DFT results

We ran PBEsol on Si: silicon with 1 C, 1 O and 2 Si added, structure 34a6ec and found that its net change in energy since the start is 0.28 eV.